First-principles data

[r²SCAN] BNa2O3Rb (No. 59): density = 2.98 g/cm^3, decomposition energy (negative if stable) = 64 meV/atom, cohesive energy (E_coh) = 4.59 eV atom⁻¹